[rev-vdW-DF2] oxygen atom adsorbed on the Si termination of ZrSi2(021), axes c < a < b, the most weakly bound atom of an adsorbed layer of 4.9 O atoms/nm² (3 per cell), with the others left on the surface, most stable site: height of O relative to the top atomic plane of the clean surface = 0.57 Å, closest oxygen–silicon contact distance = 1.64 Å, closest oxygen–zirconium contact distance = 2.06 Å, nearest-neighbor O–O distance between this atom and the rest of the layer = 2.80 Å, net charge on oxygen (Bader partitioning) = -1.36 e
[rev-vdW-DF2] reaction Si2H6* → 2 SiH3* on Ni-terminated δ-Ni2Si(100) (axes b < a < c) precovered with 2.9 CH2CHCH2 per nm², in-plane cell area 1.05 nm² (remark: this method missed its lab check on clean surfaces' barriers; the layer rearranges into a higher form than its reference, and a lower one may exist; it may split as it lands; only an estimate, as no saddle converged): activation barrier relative to the adsorbed reactant = 0.77 eV
[PBEsol] bare wurtzite ZnO(10-10), band of the symmetric Mo-O stretch of O bonded to Mo and three Zn (mixed with the Zn-O stretch of O bonded to Mo and three Zn; one mode per cell) at the reacting site after the step MoO2Cl2 → MoO2Cl* + Cl*, in-plane cell area of 1.3 nm² (remark: such values missed their lab check in r2SCAN+rVV10; the product may have lower forms): harmonic vibrational frequency = 577 1/cm
[HSE06 ΔSCF] Al2O3 on (0001) 4H-SiC, O atom (bonded to 3 Al at 1.74 to 1.92 Å; 2.2 Å from the defect's centre; 5.0 Å into the amorphous Al2O3 from the interface at the Si face (0001) of 4H-SiC) at an O vacancy (charge +2; 5.3 Å into the amorphous Al2O3 from the interface at the C face (000-1) of 4H-SiC) in a stack (remark: atoms' shifts narrowly missed their lab check; one small model of the interface; includes a wider rearrangement of the stack; not converged with the cell's size): O 1s core-level shift (CLS) referenced to the same atom in the defect-free cell = 0.86 eV
[PBE0-D3(BJ)/SMD//B3LYP-D4] attack of F⁻(aq) that cleaves the Sc–O linkage in Sc(OH)2(H2O)–OSi(OH)3 (a molecular model of scandium silicate), 3 extra explicit H2O, [etchant] = 1 M, incoming ligand coordinates to the metal first (remark: this method missed its lab check; the metal has fewer neighbors than in many solids, so may react far more easily than its film; the metal may hold too few waters; ωB97M-V's barriers on metals are below measured ones; forms with a further bridge, which can be much lower, were left out): Gibbs free energy of activation ΔG‡ at 25 °C for the greatest climb from the reactants or any previously reached minimum = 37.9 kJ mol⁻¹, log10 of the per-bond transition state theory rate in s⁻¹ at 25 °C in 1 M etchant = 6.2
[B2GP-PLYP-D3(BJ)//ωB97X-D3(BJ)] gas-phase ion-pair formation e⁻ + NMe2Pr → nPr⁻ + NMe2⁺ (rearranged) + e⁻, parent molecule: N,N-dimethylpropylamine (remark: not checked against measurements): thermochemical reaction threshold ΔE(0 K) = 9.07 eV
[r²SCAN] Ar at the Σ13 (320)[001] symmetric tilt grain boundary in fcc Cu, substituting on the most compressed Cu site, one solute atom per 0.69 nm² (remark: this method missed its lab check): solute binding energy relative to a substitutional site in bulk Cu, negative if bound = -0.92 eV
[rev-vdW-DF2] O* on Co/Si-terminated CoSi(100), adsorbate density 10.3 O nm⁻² (8/cell), lowest-energy position of the weakest-bound atom, remaining adsorbates on the surface (remark: metastable, as a structure with a displaced host atom lies lower): lowest of the three vibrational frequencies of O (host atoms fixed) = 323 1/cm, middle of three vibrational eigenfrequencies with only the O atom free to move = 580 1/cm, vibrational wavenumber of O in the frozen host (highest of its three modes) = 724 1/cm
[r2SCAN+rVV10] Si(100)-(2×1), with one OH and one H on each dimer, and every OH on the same side of the row, S atom (in Cl2S, which has no bond to the surface; bonded to 2 Cl) of reacted SOCl2 (split into Cl2S (with no bond to the surface) and O (on Si)), coverage 0.85 per nm² (remark: the surface is metastable, as it has a lower form; other products may be lower): S-Cl bond length (min) = 2.03 Å, longest S-Cl bond distance = 2.04 Å, vertical distance above the highest heavy atom of the adsorbate-free surface = 1.5 Å
[HSE06] AlN (aluminum nitride), Ca_Al-Ge_Al pair, charge +1, spin 1/2, about C1 symmetry, nucleus: Al with 4 N at 1.86 to 1.94 Å, 1.94 Å from the atom with the most spin (remark: the isotropic part lacks core polarization): smallest-magnitude principal component of A(²⁷Al) = -19.7 MHz, principal ²⁷Al hyperfine coupling of second-largest magnitude = -22.1 MHz, largest-magnitude principal component of A(²⁷Al) = -23.0 MHz
[r²SCAN] an extra B atom in amorphous Ni60Nb40, relaxed from the largest voids, mean over sites (remark: not checked against measurements; a learned potential made the glass): solution energy relative to bulk B = -0.93 eV, saddle-point solution energy of the lowest-barrier hop vs. bulk B = 0.10 eV
[r2SCAN on r2SCAN+rVV10 geometries] a free-standing (101) film of 8 cation layers cut from polar orthorhombic (Pca21) ZrO2, polar axis c, with 3 HF taken up on each face per 37 Å² cell (remark: not checked against measurements; includes the effect of the field from its faces' net charge; the bare film is only metastable; it may have no barrier to the lower form; only metastable): energy of adsorption on the initially bare film, per HF (negative when energetically favoured) = -2.020 eV
[r²SCAN] Zr [P63/mmc], Ge migration by the vacancy mechanism, on Zr's site, paired with a vacancy of Zr (remark: this method missed its lab check on differences between solutes): activation energy of diffusion with equilibrium vacancies = 3.17 eV, Q at fixed vacancy concentration = 0.87 eV
[ωB97M-V/SMD//B3LYP-D4] aqueous Ti–N bond cleavage by HF and H3O⁺ in the TiF3-NHTi(OH)3 cluster model of an oxidized titanium nitride surface, 1 M pre-complexed etchant, +3 explicit H2O, new metal-ligand bond forms first (remark: this method missed its lab check; in ωB97M-V/SMD it lies below a neighboring minimum, so is no barrier from that side; includes the metal's uptake of water; the metal may hold too few waters; forms with a further bridge, which can be much lower, were left out): Gibbs free energy of the second transition state (H transfer) relative to the separated reactants at 25 °C = -90.9 kJ mol⁻¹
[r2SCAN+rVV10] α-cristobalite SiO2(101) with 4.9 single silanols per nm², band of the rock of CH3 bonded to Hf (mixed with the motion of the slab's own bonds; 3 modes per cell) at the reacting site after the step O-H* + Hf(MeCp)2Me(OMe) → O-Hf(MeCp)Me(OMe)* + MeCpH, 1.6 nm² cell (remark: the product may have lower forms; less sure, as it couples to atoms that were held): participation of the named motion in the band = 51 %
[r²SCAN] amorphous oxide with a metal composition of In:Ga:Zn = 10:1:1, O atom (bonded to 3 In; 3.32 Å from the defect) at an O vacancy holding one H (charge +1; as H on metal; the missing O was bonded to 3 In and 1 Zn; nearest metals In at 2.2 Å, In at 2.3 Å, Zn at 2.7 Å, In at 2.7 Å and Zn at 3.6 Å) (remark: not checked against measurements; a learned potential made the glass; without the cell's charged background, about 0.2 eV higher per unit of positive charge; with the core hole its sign may differ): O 1s BE shift (initial state only) vs. mean O BE of the defect-free film = -0.42 eV, O 1s BE shift (initial state only, same atom, defective minus pristine) = 0.03 eV